DFT results

hydroxylated (0001) surface of wurtzite ZnO with 5.6 bridging OH groups per nm², surface Zn atom (bonded to 3 O, and to O of the adsorbate; 1.3 Å below the adsorbate-free surface's top heavy atom; one of 2 alike) beside the adsorbed product of the step OH* + tBuOH → OtBu* + H2O, adsorbed at an areal density of 0.92/nm²; r²SCAN+rVV10 (remark: the slab has an unscreened polarization field; the product may have lower forms); bond distance R(Zn–O): 1.95 Å; Zn–O(ads) bond length: 2.08 Å